Calculated properties

Hf2N3Y (space group P-3m1) / DFT-r2SCAN (remark: without LO-TO splitting) / top optical phonon 528 cm⁻¹